formula; case; functional; remark; segregation energy with respect to the interstitial solute in bulk Si (negative if bound) [eV]
interstitial As at the Σ5 (001) twist grain boundary in diamond-cubic Si; most stable interstitial site, charge 0, one solute atom per 1.48 nm²; DFT-r2SCAN; not checked against measurements; -2.08